First-principles data

Crystal  Space group  Case  Theory  Remark  Result
ZrO₂:Nd (Pca2₁, 12.5% cation-site substitution, 3.12% of O sites vacant for charge balance)  -  stress-free, one quasi-random Zr28Nd4O62 cell, single domain, axis 1 the long one and 3 along the polarization as counted from fluorite  r²SCAN  not checked against measurements; the polar phase is strongly distorted  elastic stiffness constant C11 291 GPa; elastic stiffness constant C22 383 GPa; elastic stiffness constant C33 367 GPa; elastic stiffness constant C23 131 GPa; elastic stiffness constant C13 87 GPa; elastic stiffness constant C12 114 GPa
fluorinated silica glass (SiOF) at 7 at.% F (simulated as Si₃₆F₈O₆₈)  -  reaction Si-O + H2O → Si-OH + H-O of one molecule with one Si-O bond, at one 1.62 Å bond picked as typical, with the attacked Si bonded to 4 O, and the leaving O to 2 Si at an angle of 135° to the bond  transition-state theory on r2SCAN+rVV10  not checked against measurements; the glass is a bond-switching model; may be several orders of magnitude too high; no tunnelling or back reaction  log10(k/s⁻¹) at 25 °C, with the molecule already next to the bond -16.2; common logarithm of the rate per bond in s⁻¹ at sorption equilibrium with 1 bar of gas at 25 °C -16.3
SiO₂-on-Si₃N₄ structure  -  O vacancy (charge 0; 4.0 Å into the amorphous SiO2 from the interface; nearest its centre are Si at 1.3 Å, Si at 1.4 Å and O at 2.1 Å) in a stack  PBEsol on HSE06 geometries  atoms' shifts narrowly missed their lab check; one small model of the interface  initial-state Si 2p core-electron binding energy shift (ΔCEBE) induced by the defect on one atom lying 3.9 Å from its centre, the higher in value of 2 classes at that radius 0.12 eV; initial-state contribution to the defect-induced O 1s binding-energy shift of an atom 3.9 Å from the defect's center -0.03 eV; initial-state contribution to the defect-induced O 1s binding-energy shift of an atom 4.0 Å from the defect's center -0.06 eV; mean defect-induced chemical shift of the silicon 2p binding energy (initial state, 2 atoms at 4.2 Å from the defect centre) -0.08 eV
hydroxylated monoclinic HfO2(-111), with 2.3 terminal OH and 2.3 bridging OH per nm²  -  O atom (in C2H7HfO3; bonded to H and Hf) of the adsorbed product of the step O-Hf(OMe)3* + H2O → O-Hf(OH)(OMe)2* + MeOH (earlier: Hf(OMe)4 monomer binds at O-H and loses OMe as MeOH), coverage 0.76 per nm²  r2SCAN+rVV10  the product may have lower forms  r(O-H) 0.95 Å; r(O-Hf) 1.94 Å; height relative to the topmost heavy atom of the surface before adsorption 2.7 Å
diamond cubic elemental silicon  -  fluorine-carbon pair (Fᵢ–Cᵢ), charge 0, Cs symmetry, local vibrational mode: the highest of 3  r²SCAN  -  fractional contribution of the defect's carbon atom to the kinetic energy of the mode 0.80; kinetic energy fraction of the mode localized on a Si neighbor at 1.65 Å from the defect F 0.14; kinetic energy fraction of the mode localized on a Si neighbor at 1.85 Å from the defect C 0.06; vibration angle of the defect's C atom from a ⟨111⟩ direction 17 degrees
gaseous TeH(tBu)  -  name: (tert-butyl)hydridotellurium  ωB97X-D3(BJ)  -  zero point energy (ZPE) 3.510 eV
Ru(0001), with a quarter layer of O in hcp hollows (2×2)  -  C atom (in C9H9O3Ru; bonded to 2 H, C and Ru; C-C 1.43 Å, C-Ru 2.23 Å) of the adsorbed product of the step Ru(dmbd)(CO)3 → C9H9O3Ru* + H* (Ru(dmbd)(CO)3 dissociates at a C-H bond of one of the diene's methyls; dmbd = 2,3-dimethylbutadiene), coverage 0.99 per nm²  RPBE ΔSCF on r2SCAN+rVV10 geometries  not checked against measurements; the product may have lower forms  core-level C 1s binding-energy shift (relative to C bonded to 2 H, C and Ru in gaseous Ru(dmbd)(CO)3, after adding the adsorbate-free surface's work function) -1.32 eV
the aqueous cleavage of the Sn-O bond of Sn(OH)3-OSn(OH)3 (a cluster model of SnO2) by water  -  4 further explicit waters, in pure water, hydrolysis  ωB97M-V/SMD//B3LYP-D4  this method missed its lab check; the metal has fewer neighbors than in many solids, so may react far more easily than its film; the metal may hold too few waters; ωB97M-V's barriers on metals are below measured ones; forms with a further bridge, which can be much lower, were left out  gas-phase electronic contribution to the activation free energy at 25 °C 11.4 kJ/mol; solvation contribution to the Gibbs free energy of activation (implicit solvent, 25 °C) 31.3 kJ/mol; zero-point correction to the Gibbs free energy barrier at 25 °C -0.2 kJ/mol; thermal enthalpy term ΔH‡_therm of the Gibbs energy of activation at 25 °C -2.0 kJ/mol; entropic contribution (−TΔS‡) to the Gibbs free energy of activation at 25 °C 3.3 kJ/mol
parallel bilayer of PtSe2 on SnS2 midway between AbC AbC and AbC BcA stacking  -  sites lettered from the bottom, anions in capitals, strained to a common lattice  DFT-LDA  not checked against measurements  energy difference ΔE from the AbC AbC configuration 32.71 meV per unit cell; interlayer distance between facing atomic planes 2.866 Å; Δφ (electrostatic potential in vacuum, above minus below) 17.5 mV
rock salt AlN with Cr on 50% of the cation sites  -  stress-free, one quasi-random Al24Cr24N48 cell  r²SCAN  the same calculation in HSE06 missed its lab check; an electronic state is unsure  theoretical energy band gap (counting any defect levels) 0.35 eV
α-WB  I41/amd  r2SCAN structure  PBEsol + Boltzmann transport with a constant relaxation time  the same calculation in r2SCAN missed its lab check on Hall coefficients for a constant mean free path  295 K ordinary Hall coeff. (low field, B along a, − for electrons, + for holes) -1.27 ×10⁻¹⁰ m³/C; ordinary weak-field Hall coefficient at 295 K with the field along the c axis (negative for electron-like carriers) -0.491 ×10⁻¹⁰ m³/C; ordinary ⟨R_H⟩ (295 K, B → 0, orientation average) -1.01 ×10⁻¹⁰ m³/C
gaseous PdCp(OH)  -  name: (cyclopentadienyl)(hydroxo)palladium  binary-encounter-Bethe (BEB) theory on Hartree-Fock orbitals with an ωB97M-V threshold  not checked against measurements; Hartree-Fock's electronic state may differ from DFT's; a ground state's spin is unsure  total electron impact ionisation cross-section at 50 eV 15.6 Å²; total electron impact ionisation cross-section at 70 eV 16.9 Å²; total electron impact ionisation cross-section at 100 eV 16.8 Å²; total electron impact ionisation cross-section at 200 eV 13.8 Å²; total electron impact ionisation cross-section at 500 eV 8.38 Å²; total electron impact ionisation cross-section at 1000 eV 5.15 Å²
3-layer stack of MoSi2N4 in AbBcBbA BcCaCcB CbBaBbC stacking  -  sites lettered from the bottom, anions in capitals  DFT-LDA  not checked against measurements  valence band maximum with respect to the top-surface vacuum level -5.407 eV; conduction band minimum relative to the top vacuum level -3.813 eV
amorphous Ta₂O₅ surface with an OH density of 4.7 nm⁻²  -  reaction C4H12NOSi* + H* → C4H13NOSi at a full inhibitor layer of bis(dimethylamino)dimethylsilane (bound by SiMe2(NMe2)2 + H* → SiC4H12N* + C2H7N; 3.1 per nm²), 1.27 nm² cell  r2SCAN+rVV10  one patch of a glass that a learned potential made; the slab has a lower form  H–O separation at the saddle point for the bond that forms 1.12 Å; d_TS(O–H) of the bond cleaved in the reaction 1.35 Å; d_TS(O–Ta) of the bond cleaved in the reaction 2.11 Å; lower limit on the imaginary-mode wavenumber at the TS 214 cm^-1; ZPVE contribution to the activation energy -0.10 eV
clean Cu(111)  -  reaction Ta(NMe2)5 → C10H29N5Ta* + H* (by C-H scission; Ta(NMe2)5 = pentakis(dimethylamido)tantalum) at a full inhibitor layer of acetylacetone (enol) (bound by Hacac → C5H7O2* + ½ H2; 2.7 per nm²), 1.48 nm² cell  r2SCAN+rVV10  not checked against measurements; a product has no bond to the surface, and might desorb; the inhibitors move aside, over an unknown barrier  reaction energy to the adsorbed products, relative to the separated reactants 0.17 eV
a-InZnO (In:Zn = 1:1)  -  Zn atom (neighbours O at 1.97, 1.99, 2.04 and 2.11 Å; nearest metal In at 3.13 Å; 3.66 Å from the defect) at an O vacancy (charge +2; the missing O was bonded to 3 In; nearest metals In at 1.9 Å, In at 2.1 Å, In at 2.6 Å, Zn at 2.9 Å and Zn at 3.3 Å)  LAK ΔSCF on r2SCAN geometries  not checked against measurements; a learned potential made the glass; without the cell's charged background, about 0.2 eV higher per unit of positive charge  Zn 2p XPS binding energy shift vs. the mean over Zn atoms in the defect-free film 0.63 eV
clean, distorted cubic TaN(100) surface  -  surface Ta atom (bonded to 5 N, and to O of the adsorbate; 0.6 Å below the adsorbate-free surface's top heavy atom) beside intact adsorbed H2O2, coverage 0.65 per nm²  PBEsol ΔSCF on r2SCAN+rVV10 geometries  its lab check passed, but had no case like this; the thin slab distorts; the surface is metastable, as it has a lower form; the slab is probably too thin, so it may be 0.4 eV off; its calibration, in a metal, may not carry over; at best metastable, as a reacted form is lower  E_B(Ta 4f7/2) (E_F = 0, calibrated to one experimental line) 23.71 eV
GeH₄ adsorbed on the clean W(110) surface  -  coverage 0.88 per nm², reacted: split into GeH (on W) and 3 × H (on W), 3 Ge-H bonds opened  r2SCAN+rVV10  -  length of the shortest adsorbate-to-surface Ge-W bond 2.50 Å; length of the shortest adsorbate-to-surface H-W bond 1.92 Å
aqueous cleavage of the Si-O bond of SiF2-O in the ring SiF2O(SiH2O)2 (a cluster model of strained SiO2) by F⁻  -  3 further explicit waters, etchant at 1 mol/L, associative path  r2SCAN-D4/SMD//B3LYP-D4  this method missed its lab check  G(reactant complex) − G(separated reactants) at 25 °C 8.8 kJ/mol; relative Gibbs energy of intermediate 1 (adduct, 25 °C, separated reactants = 0) -6.5 kJ/mol; G_rel(TS2) at 25 °C (Si–O bond making, isolated reactants = 0) 4.5 kJ/mol; Gibbs free energy of the second intermediate (adduct) relative to the separated reactants at 25 °C -12.6 kJ/mol; TS3 free energy relative to infinitely separated reactants (Si–O scission with 3 H transfers, T = 25 °C) 13.4 kJ/mol; Gibbs free energy of the product complex relative to the separated reactants at 25 °C -32.4 kJ/mol
Hf2PdH2  I4/mmm  r2SCAN structure  LAK + Boltzmann transport with a constant mean free path  the same calculation in r2SCAN missed its lab check  Hall carrier density at 295 K from the absolute value of the average Hall coefficient 7.90 ×10²² cm⁻³; Hall mobility per nanometre of carrier mean free path (T = 295 K) 0.929 cm²/(V s)
CsCl-type NiAl(110) / C11b MoSi2(110) junction  -  listed from the bottom up, matched at 8:5 surface cells, strained by up to 1.7%, each crystal's close-packed rows turned from the last one's by 24°  r²SCAN  an idealized interface  interlayer spacing (between the lower NiAl and the upper MoSi2) 2.19 Å; shortest Al(lower NiAl)–Si(upper MoSi₂) interatomic distance 2.66 Å; shortest Al(lower NiAl)–Mo(upper MoSi₂) interatomic distance 2.54 Å; shortest Ni(lower NiAl)–Si(upper MoSi₂) interatomic distance 2.26 Å; shortest Ni(lower NiAl)–Mo(upper MoSi₂) interatomic distance 2.96 Å
formation of cyclo[C(CCH)CCCHCH]* and H* from cyclo[C(CCH)CCHCHCH]* on the Ir(211) facet  -  -  rev-vdW-DF2  -  transition-state C–H bond length for the bond being broken 1.50 Å; magnitude of the imaginary vibrational wavenumber at the saddle point, slab kept rigid 841 cm^-1; q_ads(TS), net Bader charge -0.69 e; E_ZPE(TS) − E_ZPE(IS) -0.18 eV
the gas-phase ion-pair formation e⁻ + InBr2I → InBrI⁺ + Br⁻ + e⁻  -  -  CCSD(T)//ωB97X-D3(BJ)  not checked against measurements  thermochemical reaction threshold ΔE(0 K) 7.45 eV
gas-phase ion-pair formation e⁻ + HfCp2Cl2 → HfCpCl2⁺ + Cp⁻ + e⁻  -  -  PBE0-D3(BJ)//ωB97X-D3(BJ)  not checked against measurements  thermochemical reaction threshold ΔE(0 K) 8.87 eV
pristine AlN(101̄0)  -  C atom (bonded to 2 O and C, and to N of the surface) of intact adsorbed acetic acid, coverage 1.08 per nm²  PBEsol ΔSCF on r2SCAN+rVV10 geometries  not checked against measurements; at best metastable, as a reacted form is lower  chemical shift ΔE_b of the carbon 1s binding energy relative to carbon bonded to 2 oxygen atoms and to carbon in AcOH vapour -2.50 eV
the reaction NH* → H* + N* on Mo(110) precovered with 12.5 NH per nm²  -  1.12 nm² cell  optB88-vdW//rev-vdW-DF2  the same calculation in rev-vdW-DF2 missed its lab check on clean surfaces' barriers; the layer rearranges into a higher form than its reference, and a lower one may exist  intrinsic activation energy of the surface step, from the adsorbed reactant 1.43 eV
freestanding (001)-oriented film of θ-phase Al₂O₃ (C2/m, 4 cation layers thick)  -  indexed on a 11.8 × 2.9 × 5.6 Å cell, bare  PBEsol on r2SCAN+rVV10 geometries  not checked against measurements; it may have no barrier to the lower form; only metastable  surface energy γ (mean of both faces) 2.29 J/m²; energy relative to the bulk α (corundum, R-3c) phase 706.1 meV per cation; absolute vacuum-level difference between the two surfaces 0.00 eV
gaseous AlCl2(StBu)  -  name: (tert-butanethiolato)dichloroaluminium  ωB97M-V//ωB97X-D3(BJ)  -  Al 3s character of the added electron's orbital in the geometry-optimised anion 34 %; Al 3p character of the added electron's orbital in the geometry-optimised anion 29 %; Cl 3p character of the added electron's orbital in the geometry-optimised anion 14 %; S 3p character of the added electron's orbital in the geometry-optimised anion 12 %; proportion of the added electron's orbital lying outside the occupied shells of the free atoms at the optimized anion geometry 10 %; √⟨r²⟩ of the excess-electron orbital at the anion's equilibrium structure 2.1 Å
amorphous InGaZnO₄ with a low mass density of 5.53 g cm⁻³  -  Zn atom (bonded to 4 O at 1.94 to 2.02 Å), defect-free, quenched sample 4  r2SCAN with semicore states  such values missed their lab check; a learned potential made the glass  C_Q(⁶⁷Zn) 19.8 MHz
interstitially incorporated P in amorphous W₂N  -  relaxed from the largest voids, mean over sites  r²SCAN  a learned potential made the glass  atoms-in-molecules (AIM) charge on P in its relaxed site -0.99 e; atoms-in-molecules (AIM) volume of P at its stable site 16.5 Å3; magnetic moment on P at its relaxed site 0.0 μ_B; shortest P–X distance (X = any atom), relaxed geometry 2.39 Å
single gas-phase pair of neutral He and Re atoms  -  lowest electronic state found, head-on collision, by centre-of-mass energy  scalar-relativistic Hartree-Fock  not checked against measurements; lacks spin-orbit coupling, which matters here  r_min(E = 1 eV) 2.073 Å; r_min(E = 3 eV) 1.591 Å; r_min(E = 10 eV) 1.211 Å; r_min(E = 30 eV) 0.935 Å; r_min(E = 100 eV) 0.673 Å
a-Si₃N₄ slab terminated by NH₂ (4.3 nm⁻²) and NH (4.3 nm⁻²)  -  reaction [C11H19O2]* + Ru(tmm)(CO)3 → [C11H19O2]Ru(tmm)(CO)2* + CO (Ru(tmm)(CO)3 = tricarbonyl(trimethylenemethane)ruthenium) at a full inhibitor layer of 2,2,6,6-tetramethyl-3,5-heptanedione (enol) (bound by Hthd + NH2* → C11H19O2* + NH3; 1.7 per nm²), less one molecule per cell,, 1.16 nm² cell  r2SCAN+rVV10  not checked against measurements; its edge-sharing tetrahedra may be unusually reactive; one patch of a glass that a learned potential made; the reference layer relaxed to a lower form; the slab has a lower form  reaction energy to the adsorbed products, relative to the separated reactants 1.22 eV; overall reaction energy, separated reactants to separated products 1.24 eV